Computed values

Compound; Symmetry; Method; Remark; Largest atom-resolved magnetic moment [μB]; Saturation magnetisation μ_0M_s [T]; min(E_non-FM) − E_FM [meV per magnetic atom]
GdCu8Cd3GaGe3Te4Se12; Pm; r²SCAN; the magnetic order is undecided; 6.99; 0.10; -2
LiCuFe4O8; P43212; r2SCAN+U; -; 3.92; 0.16; -268